Simulation summary

* monoclinic iron titanium oxide (Fe2Ti2O7) (C2/m, #12): r2SCAN+U net magnetic moment 0.00 μB per atom
* Rh3PdPt12 (P4/mmm): r²SCAN net magnetic moment 0.49 μB per atom